Computed values

CuPtTe4 [P2/m, monoclinic] | r2SCAN+rVV10 | C46 11.1 GPa